DFT results

Calculations on an O atom (bonded to 2 Ga and 1 Zn; 2.89 Å from the defect) at an O vacancy (charge 0; the missing O was bonded to 2 Ga and 1 Zn; nearest metals Ga at 1.5 Å, Ga at 1.7 Å, Zn at 2.2 Å, Ga at 3.2 Å and Ga at 3.3 Å) in a-Ga-Zn-O (cation ratio Ga:Zn = 2:1) with LAK on r²SCAN geometries (remark: such values missed their lab check; a learned potential made the glass) yield a quadrupole coupling C_Q of ¹⁷O of 5.06 MHz.

With HSE06 on r²SCAN geometries, we obtain for an O atom (bonded to 1 In, 1 Ga and 2 Zn; 3.29 Å from the defect) at interstitial H (charge +1; as a hydroxyl; nearest metals Zn at 2.2 Å, Zn at 2.5 Å, In at 2.6 Å, In at 2.8 Å and In at 2.8 Å) in amorphous multicomponent oxide with In, Ga and Zn cations in a mole ratio of 1:1:2 (remark: such values missed their lab check; a learned potential made the glass) a quadrupole coupling C_Q of ¹⁷O of 3.48 MHz.

Calculations on an O atom (neighbours Ga at 1.81 Å (which has 4 O), Zn at 1.90 Å (4 O), In at 2.08 Å (4 O); 2.91 Å from the defect) at interstitial H (charge -1; as H on metal; nearest metals In at 1.8 Å, Ga at 2.7 Å, Zn at 2.9 Å, Ga at 2.9 Å and In at 2.9 Å) in amorphous InGaZnO4 quenched at 3 K/ps with LAK on r²SCAN geometries (remark: such values missed their lab check; a learned potential made the glass; usually not the lowest form at this charge; includes a lasting rearrangement of the glass) yield a quadrupole coupling C_Q of ¹⁷O of 4.38 MHz and a field-gradient asymmetry η of 0.74.

With LAK on r²SCAN geometries, we obtain for an O atom (of a hydroxyl; neighbours Zn at 1.98 Å (which has 4 O), Ga at 2.08 Å (5 O), In at 2.21 Å (5 O); H at 1.016 Å; 1.02 Å from the defect) at interstitial H (charge -1; as a hydroxyl; nearest metals Zn at 2.2 Å, Ga at 2.5 Å, Ga at 2.7 Å, In at 2.8 Å and Ga at 3.0 Å) in amorphous multicomponent oxide with In, Ga and Zn cations in a mole ratio of 1:3:2 (remark: such values missed their lab check; a learned potential made the glass; it may ionize in a larger cell; metals trap two of the electrons, and in HSE06 such forms are almost never as stable as charge +1; includes a lasting rearrangement of the glass) a quadrupole coupling C_Q of ¹⁷O of -2.46 MHz and a field-gradient asymmetry η of 0.67.